DFT results

* CsRbV$_{2}$N$_{4}$ in F-43m: DFT-HSE06 longitudinal speed of sound in a polycrystal 6.424 km/s, transverse speed of sound in a polycrystal 3.291 km/s, elastic Debye temperature 422.8 K